First-principles data

[DFT (PBEsol)] wurtzite GaN with Sc on 8.33% of the cation sites, (0001) film at +1% biaxial strain, one quasi-random Ga44Sc4N48 cell (remark: not checked against measurements): lattice constant a = 3.242 Å, lattice constant c = 5.165 Å